formula	case	functional	remark	⁹¹Zr dipolar hyperfine term T (A∥ = a<sub>iso</sub> + 2T) [MHz]
monoclinic zirconium dioxide	interstitial hydrogen atom, charge 0, spin 1/2, about C1 symmetry, nucleus: Zr with 7 O at 2.05 to 2.29 Å, 3.32 Å from the atom with the most spin	DD-PBE0 on HSE06 geometries	hardly checked against measurements for such a metal; this charge is never the stable one; the orbital term is left out, and may be large; the isotropic part lacks core polarization	-1.67